First-principles data

| Compound | Case | Theory | Remark | Zr 3d5/2 XPS binding energy referred to the vacuum level of the surface before adsorption and calibrated to a single measured peak [eV] |
|---|---|---|---|---|
| bare monoclinic ZrO2(-111) | surface Zr atom (bonded to 6 O, and to Cl of the adsorbate; 1.2 Å below the adsorbate-free surface's top heavy atom; one of 4 alike) beside the adsorbed product of the step HfCl4 → HfCl3* + Cl*, coverage 0.75 per nm² | PBEsol ΔSCF on r2SCAN+rVV10 geometries | its lab check passed, but had no case like this; its calibration, in a metal, may not carry over; the product may have lower forms; less sure for a transition metal in a compound | 186.55 |